Relaxed structures from a DFT study of Mg at the Σ9 (114)[1-10] symmetric tilt grain boundary in fcc Ir

They can include metastable forms and reference structures, such as a clean host or a free molecule. Learned potentials proposed many of the starting structures, and made any amorphous part.

A periodic cell (Ir199Mg), relaxed in r2SCAN with the first 36 atoms held:
200
Lattice="10.8752 0 0 5.4376 11.5349 0 0 0 23.2829" pbc="T T T"
Ir 4.758 9.458 0.509
Ir 7.477 9.458 0.509
Ir 10.196 9.458 0.509
Ir 12.914 9.458 0.509
Ir 3.399 4.571 0.567
Ir 6.117 4.571 0.567
Ir 8.836 4.571 0.567
Ir 11.555 4.571 0.567
Ir 0.68 0.226 0.78
Ir 3.399 0.226 0.78
Ir 6.117 0.226 0.78
Ir 8.836 0.226 0.78
Ir 6.117 7.232 1.702
Ir 8.836 7.232 1.702
Ir 11.555 7.232 1.702
Ir 14.274 7.232 1.702
Ir 2.039 2.496 1.785
Ir 4.758 2.496 1.785
Ir 7.477 2.496 1.785
Ir 10.196 2.496 1.785
Ir 4.758 4.405 21.476
Ir 7.477 4.405 21.476
Ir 10.196 4.405 21.476
Ir 12.914 4.405 21.476
Ir 6.117 8.802 21.663
Ir 8.836 8.802 21.663
Ir 11.555 8.802 21.663
Ir 14.274 8.802 21.663
Ir 2.039 1.825 22.407
Ir 4.758 1.825 22.407
Ir 7.477 1.825 22.407
Ir 10.196 1.825 22.407
Ir 4.758 6.691 22.827
Ir 7.477 6.691 22.827
Ir 10.196 6.691 22.827
Ir 12.914 6.691 22.827
Ir 6.118 9.694 2.721
Ir 8.837 9.693 2.721
Ir 11.556 9.693 2.721
Ir 14.275 9.694 2.721
Ir 4.759 5.189 2.88
Ir 7.478 5.19 2.881
Ir 10.196 5.189 2.881
Ir 12.916 5.189 2.881
Ir 0.678 0.716 3.383
Ir 3.398 0.717 3.383
Ir 6.116 0.716 3.382
Ir 8.835 0.717 3.383
Ir 4.759 7.766 3.959
Ir 7.477 7.767 3.96
Ir 10.197 7.766 3.959
Ir 12.915 7.766 3.959
Ir 3.399 3.27 4.176
Ir 6.119 3.27 4.175
Ir 8.838 3.27 4.176
Ir 11.556 3.27 4.176
Ir 7.478 10.378 4.887
Ir 10.197 10.379 4.888
Ir 12.916 10.38 4.887
Ir 15.634 10.379 4.888
Ir 3.399 5.84 5.202
Ir 6.118 5.839 5.202
Ir 8.836 5.84 5.202
Ir 11.555 5.841 5.202
Ir 2.041 1.367 5.616
Ir 4.759 1.367 5.615
Ir 7.479 1.367 5.616
Ir 10.197 1.367 5.616
Ir 6.118 8.444 6.208
Ir 8.835 8.444 6.206
Ir 11.556 8.444 6.205
Ir 14.277 8.443 6.205
Ir 2.038 3.895 6.455
Ir 4.758 3.893 6.454
Ir 7.476 3.893 6.454
Ir 10.196 3.895 6.454
Ir 6.119 10.969 7.137
Ir 8.837 10.972 7.137
Ir 11.557 10.971 7.136
Ir 14.276 10.972 7.136
Ir 4.76 6.521 7.489
Ir 7.476 6.521 7.489
Ir 10.196 6.521 7.488
Ir 12.916 6.521 7.489
Ir 3.399 1.955 7.893
Ir 6.117 1.953 7.899
Ir 8.837 1.956 7.893
Ir 11.555 1.952 7.894
Ir 4.759 9.046 8.517
Ir 7.477 9.047 8.517
Ir 10.196 9.041 8.506
Ir 12.916 9.041 8.505
Ir 3.398 4.577 8.627
Ir 6.117 4.578 8.629
Ir 8.836 4.578 8.627
Ir 11.555 4.575 8.633
Ir 2.043 0.093 9.442
Ir 4.759 0.106 9.441
Ir 7.482 0.106 9.441
Ir 10.197 0.093 9.442
Ir 3.401 7.136 9.829
Ir 6.118 7.138 9.838
Ir 8.835 7.136 9.829
Ir 11.556 7.122 9.83
Ir 2.039 2.725 10.008
Ir 4.754 2.736 10.014
Ir 7.482 2.736 10.014
Ir 10.197 2.725 10.008
Ir 11.557 9.727 10.738
Ir 6.12 9.722 10.771
Ir 8.848 9.705 10.773
Ir 14.267 9.706 10.773
Ir 3.407 4.829 11.177
Ir 6.118 4.841 11.179
Ir 8.828 4.828 11.177
Ir 11.555 4.836 11.184
Ir 6.118 2.106 12.151
Ir 11.555 2.133 12.158
Ir 3.389 2.165 12.168
Ir 8.846 2.163 12.168
Ir 10.187 6.939 12.181
Ir 12.923 6.941 12.182
Ir 4.753 6.953 12.207
Ir 7.481 6.953 12.207
Ir 7.492 11.334 12.411
Ir 10.191 11.349 12.379
Ir 12.923 11.349 12.379
Ir 15.623 11.334 12.413
Ir 2.043 4.312 13.352
Ir 4.761 4.319 13.352
Ir 7.475 4.319 13.352
Ir 10.192 4.312 13.352
Ir 6.117 9.021 13.431
Mg 11.555 9.015 13.432
Ir 8.793 9.054 13.424
Ir 14.317 9.055 13.423
Ir 2.038 1.827 14.361
Ir 4.76 1.829 14.357
Ir 7.474 1.829 14.356
Ir 10.195 1.826 14.361
Ir 11.555 6.339 14.538
Ir 3.384 6.374 14.518
Ir 6.118 6.365 14.525
Ir 8.851 6.375 14.517
Ir 7.485 10.818 15.023
Ir 10.2 10.833 15.039
Ir 12.911 10.833 15.04
Ir 15.627 10.817 15.023
Ir 11.555 3.749 15.608
Ir 3.399 3.765 15.601
Ir 6.117 3.76 15.602
Ir 8.835 3.764 15.601
Ir 4.754 8.272 15.83
Ir 7.48 8.273 15.83
Ir 10.19 8.268 15.848
Ir 12.919 8.267 15.847
Ir 0.679 1.165 16.541
Ir 3.392 1.165 16.543
Ir 6.117 1.151 16.534
Ir 8.843 1.165 16.543
Ir 4.758 5.693 16.842
Ir 7.477 5.693 16.842
Ir 10.196 5.692 16.843
Ir 12.914 5.692 16.843
Ir 11.556 10.161 17.249
Ir 6.118 10.172 17.26
Ir 8.836 10.169 17.264
Ir 14.275 10.169 17.263
Ir 2.045 3.089 17.855
Ir 4.76 3.094 17.853
Ir 7.475 3.095 17.853
Ir 10.19 3.09 17.854
Ir 6.116 7.637 18.104
Ir 8.824 7.635 18.112
Ir 11.554 7.638 18.101
Ir 14.284 7.635 18.113
Ir 2.038 0.563 18.786
Ir 4.757 0.564 18.783
Ir 7.477 0.564 18.782
Ir 10.197 0.563 18.787
Ir 3.397 5.012 19.135
Ir 6.117 5.014 19.131
Ir 8.838 5.013 19.135
Ir 11.555 5.015 19.129
Ir 4.759 9.581 19.546
Ir 7.476 9.581 19.546
Ir 10.197 9.578 19.544
Ir 12.913 9.578 19.544
Ir 3.399 2.49 20.163
Ir 6.117 2.491 20.162
Ir 8.834 2.49 20.163
Ir 11.554 2.493 20.163
Ir 4.757 6.959 20.277
Ir 7.476 6.959 20.277
Ir 10.193 6.955 20.28
Ir 12.915 6.954 20.28
Ir 6.117 11.438 21.085
Ir 8.836 11.435 21.084
Ir 11.555 11.438 21.08
Ir 14.274 11.435 21.084

A periodic cell (Ir199Mg), relaxed in r2SCAN with the first 36 atoms held:
200
Lattice="10.8752 0 0 5.4376 11.5349 0 0 0 23.2829" pbc="T T T"
Ir 4.758 9.458 0.509
Ir 7.477 9.458 0.509
Ir 10.196 9.458 0.509
Ir 12.914 9.458 0.509
Ir 3.399 4.571 0.567
Ir 6.117 4.571 0.567
Ir 8.836 4.571 0.567
Ir 11.555 4.571 0.567
Ir 0.68 0.226 0.78
Ir 3.399 0.226 0.78
Ir 6.117 0.226 0.78
Ir 8.836 0.226 0.78
Ir 6.117 7.232 1.702
Ir 8.836 7.232 1.702
Ir 11.555 7.232 1.702
Ir 14.274 7.232 1.702
Ir 2.039 2.496 1.785
Ir 4.758 2.496 1.785
Ir 7.477 2.496 1.785
Ir 10.196 2.496 1.785
Ir 4.758 4.405 21.476
Ir 7.477 4.405 21.476
Ir 10.196 4.405 21.476
Ir 12.914 4.405 21.476
Ir 6.117 8.802 21.663
Ir 8.836 8.802 21.663
Ir 11.555 8.802 21.663
Ir 14.274 8.802 21.663
Ir 2.039 1.825 22.407
Ir 4.758 1.825 22.407
Ir 7.477 1.825 22.407
Ir 10.196 1.825 22.407
Ir 4.758 6.691 22.827
Ir 7.477 6.691 22.827
Ir 10.196 6.691 22.827
Ir 12.914 6.691 22.827
Ir 6.119 9.699 2.722
Ir 8.836 9.699 2.722
Ir 11.556 9.698 2.724
Ir 14.276 9.698 2.723
Ir 4.759 5.191 2.882
Ir 7.477 5.192 2.882
Ir 10.197 5.191 2.883
Ir 12.915 5.191 2.883
Ir 0.679 0.721 3.384
Ir 3.395 0.721 3.388
Ir 6.116 0.721 3.383
Ir 8.838 0.721 3.388
Ir 4.759 7.772 3.961
Ir 7.477 7.772 3.961
Ir 10.196 7.772 3.961
Ir 12.916 7.772 3.961
Ir 3.399 3.274 4.178
Ir 6.119 3.274 4.177
Ir 8.838 3.274 4.178
Ir 11.556 3.274 4.184
Ir 7.477 10.387 4.893
Ir 10.196 10.386 4.891
Ir 12.916 10.386 4.891
Ir 15.635 10.387 4.893
Ir 3.399 5.845 5.204
Ir 6.118 5.847 5.205
Ir 8.837 5.846 5.204
Ir 11.556 5.846 5.206
Ir 2.039 1.374 5.625
Ir 4.758 1.372 5.622
Ir 7.479 1.372 5.623
Ir 10.199 1.374 5.625
Ir 6.118 8.452 6.211
Ir 8.835 8.453 6.209
Ir 11.556 8.451 6.208
Ir 14.277 8.452 6.209
Ir 2.039 3.9 6.459
Ir 4.759 3.898 6.454
Ir 7.476 3.898 6.454
Ir 10.195 3.9 6.459
Ir 8.837 10.976 7.143
Ir 11.557 10.975 7.144
Ir 14.277 10.976 7.143
Ir 6.119 10.982 7.151
Ir 4.757 6.534 7.49
Ir 7.479 6.533 7.49
Ir 10.198 6.534 7.488
Ir 12.915 6.534 7.489
Ir 3.4 1.957 7.895
Ir 6.118 1.957 7.904
Ir 8.837 1.958 7.894
Ir 11.556 1.96 7.931
Ir 4.76 9.056 8.521
Ir 7.477 9.056 8.522
Ir 10.196 9.053 8.52
Ir 12.915 9.052 8.52
Ir 3.407 4.6 8.623
Ir 6.118 4.588 8.63
Ir 8.828 4.6 8.624
Ir 11.555 4.581 8.637
Ir 4.76 0.1 9.443
Ir 7.482 0.101 9.444
Ir 2.039 0.114 9.48
Ir 10.201 0.114 9.479
Ir 3.401 7.131 9.831
Ir 6.118 7.143 9.842
Ir 8.835 7.131 9.831
Ir 11.556 7.14 9.833
Ir 4.75 2.747 10.007
Ir 7.486 2.746 10.007
Ir 2.058 2.773 10.014
Ir 10.179 2.772 10.015
Ir 6.12 9.712 10.778
Ir 8.842 9.695 10.777
Ir 11.558 9.707 10.776
Ir 14.273 9.695 10.777
Ir 3.397 4.844 11.18
Ir 8.839 4.845 11.18
Ir 6.118 4.853 11.181
Ir 11.556 4.854 11.185
Mg 11.556 1.972 12.047
Ir 3.453 2.054 12.129
Ir 6.118 2.059 12.138
Ir 8.783 2.059 12.13
Ir 4.76 6.963 12.21
Ir 7.476 6.962 12.211
Ir 10.196 6.959 12.207
Ir 12.915 6.957 12.208
Ir 10.195 11.29 12.425
Ir 12.92 11.29 12.426
Ir 7.493 11.229 12.464
Ir 15.621 11.229 12.464
Ir 2.041 4.311 13.331
Ir 4.755 4.295 13.337
Ir 7.482 4.295 13.337
Ir 10.197 4.309 13.33
Ir 6.118 9.037 13.43
Ir 11.556 9.014 13.449
Ir 8.848 8.99 13.481
Ir 14.264 8.99 13.482
Ir 2.031 1.828 14.322
Ir 10.204 1.828 14.322
Ir 4.751 1.833 14.359
Ir 7.484 1.833 14.36
Ir 6.118 6.33 14.526
Ir 11.556 6.332 14.525
Ir 3.407 6.352 14.529
Ir 8.829 6.351 14.529
Ir 7.479 10.815 15.042
Ir 10.198 10.813 15.028
Ir 12.914 10.813 15.029
Ir 15.633 10.815 15.041
Ir 11.555 3.743 15.572
Ir 3.397 3.758 15.587
Ir 6.118 3.754 15.593
Ir 8.838 3.759 15.587
Ir 4.756 8.255 15.823
Ir 7.479 8.255 15.822
Ir 10.2 8.257 15.826
Ir 12.911 8.258 15.826
Ir 6.118 1.15 16.533
Ir 0.68 1.155 16.511
Ir 3.398 1.154 16.523
Ir 8.837 1.155 16.524
Ir 4.758 5.682 16.845
Ir 7.477 5.683 16.845
Ir 10.198 5.682 16.841
Ir 12.913 5.682 16.841
Ir 6.118 10.161 17.267
Ir 8.835 10.165 17.269
Ir 11.556 10.159 17.264
Ir 14.276 10.164 17.268
Ir 2.038 3.089 17.843
Ir 4.758 3.091 17.848
Ir 7.477 3.091 17.848
Ir 10.197 3.089 17.843
Ir 6.117 7.631 18.101
Ir 8.837 7.633 18.104
Ir 11.555 7.631 18.103
Ir 14.272 7.632 18.103
Ir 2.034 0.56 18.776
Ir 4.751 0.561 18.765
Ir 7.483 0.561 18.766
Ir 10.2 0.56 18.775
Ir 3.398 5.01 19.128
Ir 6.117 5.013 19.129
Ir 8.837 5.01 19.129
Ir 11.555 5.01 19.126
Ir 4.757 9.573 19.544
Ir 7.478 9.573 19.544
Ir 10.197 9.577 19.546
Ir 12.914 9.577 19.546
Ir 3.396 2.489 20.157
Ir 6.117 2.486 20.158
Ir 8.836 2.489 20.157
Ir 11.554 2.487 20.157
Ir 10.195 6.95 20.28
Ir 4.757 6.95 20.281
Ir 7.476 6.95 20.281
Ir 12.914 6.95 20.28
Ir 6.118 11.436 21.084
Ir 8.836 11.438 21.077
Ir 11.555 11.437 21.076
Ir 14.275 11.437 21.076

A periodic cell (Ir199Mg), relaxed in r2SCAN with the first 36 atoms held:
200
Lattice="10.8752 0 0 5.4376 11.5349 0 0 0 23.2829" pbc="T T T"
Ir 4.758 9.458 0.509
Ir 7.477 9.458 0.509
Ir 10.196 9.458 0.509
Ir 12.914 9.458 0.509
Ir 3.399 4.571 0.567
Ir 6.117 4.571 0.567
Ir 8.836 4.571 0.567
Ir 11.555 4.571 0.567
Ir 0.68 0.226 0.78
Ir 3.399 0.226 0.78
Ir 6.117 0.226 0.78
Ir 8.836 0.226 0.78
Ir 6.117 7.232 1.702
Ir 8.836 7.232 1.702
Ir 11.555 7.232 1.702
Ir 14.274 7.232 1.702
Ir 2.039 2.496 1.785
Ir 4.758 2.496 1.785
Ir 7.477 2.496 1.785
Ir 10.196 2.496 1.785
Ir 4.758 4.405 21.476
Ir 7.477 4.405 21.476
Ir 10.196 4.405 21.476
Ir 12.914 4.405 21.476
Ir 6.117 8.802 21.663
Ir 8.836 8.802 21.663
Ir 11.555 8.802 21.663
Ir 14.274 8.802 21.663
Ir 2.039 1.825 22.407
Ir 4.758 1.825 22.407
Ir 7.477 1.825 22.407
Ir 10.196 1.825 22.407
Ir 4.758 6.691 22.827
Ir 7.477 6.691 22.827
Ir 10.196 6.691 22.827
Ir 12.914 6.691 22.827
Ir 6.118 9.696 2.725
Ir 8.836 9.694 2.724
Ir 11.556 9.698 2.724
Ir 14.276 9.694 2.724
Ir 4.761 5.186 2.878
Ir 7.476 5.186 2.877
Ir 10.197 5.187 2.882
Ir 12.915 5.187 2.882
Ir 0.679 0.715 3.389
Ir 3.394 0.717 3.376
Ir 6.117 0.712 3.381
Ir 8.84 0.717 3.376
Ir 4.753 7.764 3.958
Ir 7.483 7.764 3.957
Ir 10.196 7.772 3.959
Ir 12.915 7.772 3.959
Ir 3.4 3.272 4.179
Ir 6.119 3.27 4.185
Ir 8.837 3.272 4.179
Ir 11.556 3.269 4.194
Ir 7.473 10.381 4.897
Ir 10.193 10.383 4.895
Ir 12.919 10.383 4.895
Ir 15.638 10.381 4.897
Ir 3.406 5.848 5.193
Ir 8.83 5.849 5.193
Ir 11.556 5.844 5.201
Ir 6.118 5.851 5.209
Ir 2.048 1.37 5.617
Ir 4.755 1.368 5.621
Ir 7.483 1.368 5.621
Ir 10.19 1.371 5.617
Ir 6.118 8.422 6.203
Ir 8.834 8.449 6.211
Ir 11.556 8.443 6.21
Ir 14.277 8.449 6.212
Ir 2.043 3.904 6.454
Ir 4.752 3.893 6.457
Ir 7.482 3.893 6.457
Ir 10.191 3.904 6.454
Ir 11.557 10.97 7.147
Ir 6.119 10.959 7.165
Ir 8.821 10.983 7.153
Ir 14.292 10.983 7.153
Ir 4.755 6.515 7.49
Ir 7.482 6.515 7.49
Ir 10.197 6.519 7.479
Ir 12.916 6.519 7.479
Ir 6.118 1.948 7.912
Mg 11.556 1.941 7.884
Ir 3.429 1.964 7.908
Ir 8.807 1.964 7.907
Ir 4.758 9.037 8.524
Ir 7.477 9.038 8.524
Ir 10.195 9.043 8.52
Ir 12.916 9.043 8.52
Ir 3.387 4.567 8.631
Ir 6.118 4.57 8.631
Ir 8.848 4.567 8.631
Ir 11.555 4.576 8.624
Ir 2.048 0.051 9.501
Ir 4.754 0.087 9.46
Ir 7.486 0.087 9.461
Ir 10.191 0.051 9.501
Ir 3.395 7.107 9.818
Ir 6.118 7.109 9.824
Ir 8.842 7.108 9.819
Ir 11.556 7.117 9.827
Ir 2.039 2.724 10.013
Ir 4.75 2.732 10.031
Ir 7.486 2.732 10.031
Ir 10.197 2.725 10.014
Ir 6.12 9.67 10.78
Ir 8.846 9.661 10.784
Ir 11.557 9.67 10.777
Ir 14.27 9.66 10.784
Ir 3.401 4.847 11.183
Ir 6.119 4.841 11.183
Ir 8.836 4.848 11.183
Ir 11.556 4.827 11.174
Ir 6.118 2.058 12.147
Ir 11.555 2.068 12.133
Ir 3.402 2.062 12.155
Ir 8.834 2.059 12.154
Ir 4.756 6.965 12.199
Ir 7.48 6.967 12.199
Ir 10.196 6.978 12.197
Ir 12.915 6.977 12.197
Ir 7.48 11.297 12.412
Ir 10.199 11.293 12.409
Ir 12.915 11.292 12.409
Ir 15.636 11.296 12.413
Ir 2.039 4.296 13.339
Ir 4.759 4.295 13.341
Ir 7.478 4.295 13.341
Ir 10.198 4.296 13.338
Ir 6.119 9.039 13.444
Ir 11.556 9.036 13.443
Ir 8.836 9.032 13.453
Ir 14.276 9.033 13.452
Ir 2.036 1.832 14.359
Ir 4.756 1.833 14.36
Ir 7.479 1.833 14.36
Ir 10.198 1.832 14.359
Ir 3.398 6.341 14.517
Ir 6.118 6.344 14.517
Ir 8.838 6.342 14.517
Ir 11.556 6.343 14.515
Ir 7.478 10.816 15.033
Ir 10.196 10.817 15.028
Ir 12.915 10.817 15.028
Ir 15.633 10.816 15.033
Ir 3.398 3.762 15.599
Ir 6.117 3.759 15.598
Ir 8.837 3.762 15.599
Ir 11.555 3.76 15.596
Ir 4.758 8.259 15.822
Ir 7.477 8.259 15.822
Ir 10.196 8.259 15.822
Ir 12.915 8.259 15.822
Ir 0.68 1.152 16.531
Ir 3.399 1.153 16.531
Ir 6.117 1.153 16.532
Ir 8.836 1.153 16.531
Ir 4.759 5.689 16.84
Ir 7.477 5.689 16.84
Ir 10.196 5.689 16.84
Ir 12.915 5.689 16.841
Ir 6.118 10.163 17.267
Ir 8.838 10.163 17.266
Ir 11.556 10.163 17.264
Ir 14.274 10.163 17.266
Ir 2.039 3.091 17.851
Ir 4.758 3.091 17.851
Ir 7.477 3.091 17.851
Ir 10.196 3.091 17.851
Ir 6.117 7.634 18.101
Ir 8.836 7.635 18.101
Ir 11.555 7.634 18.101
Ir 14.274 7.635 18.101
Ir 2.038 0.561 18.78
Ir 4.757 0.561 18.78
Ir 7.478 0.561 18.78
Ir 10.196 0.561 18.78
Ir 3.399 5.013 19.128
Ir 6.118 5.013 19.129
Ir 8.837 5.013 19.128
Ir 11.555 5.013 19.128
Ir 4.758 9.576 19.544
Ir 7.477 9.576 19.544
Ir 10.195 9.576 19.543
Ir 12.915 9.576 19.543
Ir 3.397 2.489 20.161
Ir 6.117 2.488 20.159
Ir 8.835 2.489 20.16
Ir 11.554 2.489 20.16
Ir 4.757 6.952 20.279
Ir 7.476 6.952 20.279
Ir 10.195 6.952 20.279
Ir 12.914 6.953 20.279
Ir 6.117 11.436 21.086
Ir 8.836 11.436 21.08
Ir 11.555 11.435 21.082
Ir 14.274 11.436 21.081

A slab (Ir199Mg), relaxed in r2SCAN with the first 36 atoms held:
200
Lattice="10.8752 0 0 5.4376 11.5349 0 0 0 35.73" pbc="T T F"
Ir 2.04 4.224 15.573
Ir 4.759 4.224 15.573
Ir 7.477 4.224 15.573
Ir 10.196 4.224 15.573
Ir 6.118 8.422 16.151
Ir 8.837 8.422 16.151
Ir 11.555 8.422 16.151
Ir 14.274 8.422 16.151
Ir 2.04 1.862 16.715
Ir 4.759 1.862 16.715
Ir 7.477 1.862 16.715
Ir 10.196 1.862 16.715
Ir 4.759 6.303 17.214
Ir 7.477 6.303 17.214
Ir 10.196 6.303 17.214
Ir 12.915 6.303 17.214
Ir 4.759 9.906 17.844
Ir 7.477 9.906 17.844
Ir 10.196 9.906 17.844
Ir 12.915 9.906 17.844
Ir 3.399 4.138 17.882
Ir 6.118 4.138 17.882
Ir 8.837 4.138 17.882
Ir 11.555 4.138 17.882
Ir 0.68 0.536 18.513
Ir 3.399 0.536 18.513
Ir 6.118 0.536 18.513
Ir 8.837 0.536 18.513
Ir 6.118 7.629 19.012
Ir 8.837 7.629 19.012
Ir 11.555 7.629 19.012
Ir 14.274 7.629 19.012
Ir 2.04 2.655 19.575
Ir 4.759 2.655 19.575
Ir 7.477 2.655 19.575
Ir 10.196 2.655 19.575
Ir 3.401 1.842 6.499
Ir 6.12 1.842 6.499
Ir 8.839 1.842 6.499
Ir 11.557 1.843 6.499
Ir 7.48 11.047 7.015
Ir 10.199 11.047 7.015
Ir 12.918 11.047 7.015
Ir 15.636 11.047 7.015
Ir 2.042 4.011 7.608
Ir 4.761 4.011 7.608
Ir 7.479 4.011 7.608
Ir 10.198 4.011 7.608
Ir 6.12 8.862 7.997
Ir 8.838 8.862 7.997
Ir 11.557 8.862 7.997
Ir 14.276 8.862 7.997
Ir 2.041 1.548 8.662
Ir 4.76 1.548 8.662
Ir 7.478 1.548 8.662
Ir 10.197 1.548 8.662
Ir 3.402 6.06 8.78
Ir 6.12 6.06 8.78
Ir 8.839 6.06 8.78
Ir 11.558 6.06 8.78
Ir 7.479 10.556 9.517
Ir 10.198 10.556 9.517
Ir 12.917 10.556 9.517
Ir 15.636 10.556 9.517
Ir 3.4 3.507 9.859
Ir 6.119 3.507 9.859
Ir 8.838 3.507 9.859
Ir 11.557 3.507 9.859
Ir 4.759 7.959 10.163
Ir 7.478 7.958 10.163
Ir 10.197 7.958 10.163
Ir 12.915 7.958 10.163
Ir 0.682 0.902 10.874
Ir 3.401 0.902 10.874
Ir 6.119 0.902 10.874
Ir 8.838 0.903 10.874
Ir 4.759 5.462 11.094
Ir 7.478 5.462 11.094
Ir 10.197 5.462 11.094
Ir 12.915 5.462 11.094
Ir 6.119 9.915 11.723
Ir 8.838 9.915 11.723
Ir 11.556 9.915 11.723
Ir 14.275 9.915 11.723
Ir 2.041 2.855 12.109
Ir 4.759 2.855 12.109
Ir 7.478 2.855 12.109
Ir 10.197 2.855 12.109
Ir 6.119 7.39 12.469
Ir 8.838 7.391 12.469
Ir 11.557 7.391 12.469
Ir 14.275 7.391 12.469
Ir 2.041 0.29 13.168
Ir 4.76 0.29 13.168
Ir 7.478 0.29 13.168
Ir 10.197 0.29 13.168
Ir 3.399 4.801 13.339
Ir 6.118 4.801 13.339
Ir 8.837 4.801 13.339
Ir 11.556 4.801 13.339
Ir 4.759 9.324 14.005
Ir 7.478 9.324 14.005
Ir 10.197 9.324 14.005
Ir 12.916 9.324 14.005
Ir 3.399 2.228 14.401
Ir 6.119 2.228 14.401
Ir 8.838 2.228 14.401
Ir 11.556 2.228 14.402
Ir 4.759 6.699 14.641
Ir 7.478 6.699 14.641
Ir 10.196 6.699 14.641
Ir 12.916 6.699 14.641
Ir 6.117 11.207 15.567
Ir 8.836 11.207 15.565
Ir 11.555 11.208 15.568
Ir 14.274 11.208 15.565
Ir 4.757 5.438 20.163
Ir 7.477 5.439 20.164
Ir 10.197 5.438 20.164
Ir 12.913 5.439 20.165
Ir 6.118 9.985 20.152
Ir 8.836 9.987 20.152
Ir 11.555 9.985 20.153
Ir 14.274 9.987 20.151
Ir 0.68 0.928 21.081
Ir 3.398 0.928 21.083
Ir 6.118 0.929 21.082
Ir 8.838 0.928 21.083
Ir 4.755 7.998 21.336
Ir 7.482 7.998 21.336
Ir 10.198 7.994 21.328
Ir 12.913 7.994 21.328
Ir 3.4 3.552 21.72
Ir 6.118 3.557 21.721
Ir 8.837 3.552 21.72
Ir 11.556 3.556 21.725
Ir 7.476 10.569 22.387
Ir 10.198 10.565 22.387
Ir 12.913 10.566 22.388
Ir 15.634 10.569 22.387
Ir 3.394 6.052 22.557
Ir 6.119 6.056 22.562
Ir 8.843 6.052 22.557
Ir 11.556 6.062 22.568
Ir 2.036 1.622 23.248
Ir 10.2 1.621 23.249
Ir 4.759 1.619 23.253
Ir 7.478 1.619 23.252
Ir 6.118 8.62 23.619
Ir 8.834 8.618 23.609
Ir 11.556 8.627 23.633
Ir 14.277 8.618 23.609
Ir 2.045 4.143 24.008
Ir 7.479 4.15 23.999
Ir 10.192 4.142 24.008
Ir 4.758 4.15 23.998
Ir 6.118 11.23 24.64
Ir 8.836 11.223 24.629
Ir 11.555 11.219 24.649
Ir 14.275 11.223 24.629
Ir 4.754 6.673 24.854
Ir 7.484 6.673 24.853
Ir 10.205 6.673 24.861
Ir 12.908 6.672 24.861
Ir 3.395 2.192 25.552
Ir 6.118 2.197 25.552
Ir 8.841 2.193 25.551
Ir 11.555 2.211 25.561
Ir 4.751 9.267 25.852
Ir 7.485 9.266 25.851
Ir 10.217 9.285 25.917
Ir 12.896 9.284 25.917
Ir 3.399 4.786 26.212
Ir 6.119 4.792 26.201
Ir 8.839 4.787 26.211
Ir 11.557 4.773 26.215
Ir 2.059 0.282 26.94
Ir 4.751 0.325 26.891
Ir 7.488 0.326 26.89
Ir 10.181 0.283 26.94
Ir 6.118 7.311 27.062
Ir 8.853 7.323 27.064
Ir 11.556 7.337 27.093
Ir 14.259 7.323 27.064
Ir 2.047 3.076 27.72
Ir 4.763 3.098 27.725
Ir 7.474 3.098 27.725
Ir 10.19 3.076 27.72
Ir 8.766 9.748 28.132
Ir 14.348 9.748 28.131
Ir 6.119 9.784 28.12
Mg 11.557 9.961 28.529
Ir 3.411 5.267 28.717
Ir 6.12 5.264 28.701
Ir 8.829 5.266 28.717
Ir 11.557 5.276 28.714
Ir 10.18 7.524 29.25
Ir 12.933 7.524 29.25
Ir 4.76 7.608 29.23
Ir 7.478 7.611 29.23
